Y2FeAl4Ge2 [I4/mmm], neutral Y vacancy, 36-atom cell, from the pure elements / DFT-PBEsol / defect formation enthalpy ΔH_f: 3.76 eV
MgLaGa2Al [I-4m2], (100) surface, 6.5 Å film / DFT-r2SCAN / workfunction: 4.09 eV